First-principles data

r²SCAN+rVV10 run on tetragonal LiOH(001) with an orthorhombic Ni2Si(001) overlayer finished: shortest distance across the interface = 2.10 Å, dipole-induced potential shift at the interface = 2.81 eV
r²SCAN+rVV10 run on Pb(111)/YOF(0001) (remark: this method failed a lab check: a work of adhesion's change between two substrates) finished: separation work = 0.320 J m-2, W_ad (capped at 2γ_metal) = 0.324 J m-2, Young's contact angle = 108 °
r2SCAN run on a-SiO2/(Ge,Al)O_x/a-HfO2 (Ge:Al = 75:25 in the interlayer) (remark: a learned potential made the glass) finished: ΔV_th = 0.017 V, added thickness = 2.52 Å, energy per cation with respect to the bulk crystalline oxide = 0.375 eV
r2SCAN run on NbTc on amorphous Al2O3 (remark: a learned potential made the glass; this method failed a lab check: effective work function on HfO₂) finished: metal gate effective work function = 4.02 eV
r²SCAN+rVV10 run on orthorhombic MoO3(100) with a trigonal PtS2(0001) overlayer finished: ideal work of separation (W_sep) = 0.194 J m-2, shortest distance across the interface = 2.98 Å, dipole-induced potential shift at the interface = -0.829 eV
a dielectric-dependent hybrid+SOC run on β-(Al0.125Ga0.875)2O3/β-(In0.125Ga0.875)2O3 heterojunction, coherently strained to (001)-oriented β-Al0.5In0.25Ga1.25O3 (remark: this method failed a lab check: barrier for holes) finished: band offset VBM(β-(Al0.125Ga0.875)2O3) − VBM(β-(In0.125Ga0.875)2O3) = 0.0112 eV
r²SCAN+rVV10 run on tetragonal CuAlSe2(110) with a tetragonal K2HgO2(001) overlayer finished: ideal work of separation (W_sep) = 0.199 J m-2, shortest distance across the interface = 3.06 Å, dipole-induced potential shift at the interface = -1.04 eV
r²SCAN+rVV10 with HSE06 band edges run on tetragonal SrGa4(112)/rhombohedral CaCN2(01-12) Schottky contact (remark: this method failed a lab check: a barrier's change between two metals on one substrate) finished: n-type Schottky barrier = 2.08 eV, p-type Schottky barrier = 2.78 eV
r2SCAN run on Zn4SeS3 (space group R3m) finished: G = 34 GPa, E-modulus = 89 GPa
r²SCAN+rVV10 with HSE06 band edges run on I-42d CaGeN2(001) on F-43m GaAs(100) finished: band offset VBM(CaGeN2) − VBM(GaAs) = -1.52 eV, band offset CBM(CaGeN2) − CBM(GaAs) = 1.18 eV
r²SCAN+rVV10 run on monoclinic AlGa3N4(010) [wurtzite (11-20)] with a tetragonal IrO2(100) overlayer (remark: this method failed a lab check: work of separation) finished: ideal work of separation (W_sep) = 2.42 J m-2
HSE06 with r²SCAN's spin-orbit shift run on vertical HgI2/HfNCl heterostructure of monolayers finished: calculated band gap E_g of HfNCl = 3.37 eV, calculated band gap E_g of HgI2 = 2.56 eV
r2SCAN run on AuTa (space group P4/mmm) finished: mean atomic volume = 17.3 Å³ per atom
an estimate of the branch point (r²SCAN) run on ordered CdTe0.5Se0.25S0.25 (space group I-4) finished: charge neutrality level above the VBM = 1.07 eV
r²SCAN+rVV10 run on tetragonal BiOF(001) with a cubic PdCu3(100) overlayer (remark: this method failed a lab check: work of separation) finished: ideal work of separation (W_sep) = 1.08 J m-2
r²SCAN+rVV10 run on tetragonal GdVO4(100) with a cubic Pd(111) overlayer (remark: this method failed a lab check: work of separation) finished: ideal work of separation (W_sep) = 0.949 J m-2